First-principles data

1. Sc4PtGa3 (P4/mmm, #123): r²SCAN mean Bader basin volume (Sc) 11.6 Å³, mean Bader basin volume (Pt) 26.8 Å³, mean Bader basin volume (Ga) 24.7 Å³
2. CoTeSe2 (P21/m, #11): r²SCAN+rVV10 mean Bader basin volume (Co) 10.2 Å³, mean Bader basin volume (Te) 33.8 Å³, mean Bader basin volume (Se) 23.4 Å³
3. Ca4Rh2Ag (I4/mmm): r²SCAN mean Bader basin volume (Ca) 15.3 Å³, mean Bader basin volume (Rh) 37.0 Å³, mean Bader basin volume (Ag) 34.9 Å³
4. Ac2NiO4 (I4/mmm): r²SCAN+U mean Bader basin volume (Ni) 8.2 Å³, mean Bader basin volume (Ac) 20.8 Å³, mean Bader basin volume (O) 13.1 Å³
5. SiO2 (C222, #21): r²SCAN mean Bader basin volume (Si) 2.7 Å³, mean Bader basin volume (O) 18.7 Å³
6. Sr3Fe2O8 (R-3m, #166): r²SCAN+U mean Bader basin volume (Sr) 16.2 Å³, mean Bader basin volume (Fe) 7.8 Å³, mean Bader basin volume (O) 14.1 Å³
7. NbRh (Pmma, #51): r²SCAN mean Bader basin volume (Nb) 13.6 Å³, mean Bader basin volume (Rh) 17.9 Å³
8. CoNi2As4 (C2/m, #12): r²SCAN mean Bader basin volume (Co) 10.7 Å³, mean Bader basin volume (Ni) 11.3 Å³, mean Bader basin volume (As) 17.6 Å³
9. Ag14ZnGe (Amm2, #38): r²SCAN mean Bader basin volume (Ag) 17.3 Å³, mean Bader basin volume (Zn) 14.1 Å³, mean Bader basin volume (Ge) 17.9 Å³
10. NiSnTe4 (P2/m, #10): r²SCAN+rVV10 mean Bader basin volume (Ni) 13.7 Å³, mean Bader basin volume (Sn) 21.4 Å³, mean Bader basin volume (Te) 31.7 Å³
11. Ca2Ag4In3 (P-3m1): r²SCAN mean Bader basin volume (Ca) 13.6 Å³, mean Bader basin volume (Ag) 24.0 Å³, mean Bader basin volume (In) 25.1 Å³
12. C12H13CdI2N5 (P-1): r²SCAN+rVV10 mean Bader basin volume (Cd) 20.4 Å³, mean Bader basin volume (C) 10.1 Å³, mean Bader basin volume (N) 12.3 Å³, mean Bader basin volume (H) 6.7 Å³, mean Bader basin volume (I) 53.6 Å³